{"compound": "trigonal Pt2Cu(0001) slab", "space_group": "P-3m1", "method": "DFT (r2SCAN)", "surface energy [J/m²]": 1.13}
{"compound": "rhombohedral BaMn2(PO4)2", "space_group": "R-3", "method": "r²SCAN+U", "formation energy [eV per atom]": -2.71}